[vdW-DF] CaTiIrGa (space group F-43m) (remark: doubtful): electron effective mass = 1.01 m0
[DFT (r2SCAN)] Li₄Sc₃InTe₈ (space group C2/m) (remark: doubtful: the gap is so narrow that the bands may be inverted): electron effective mass = 0.19 m0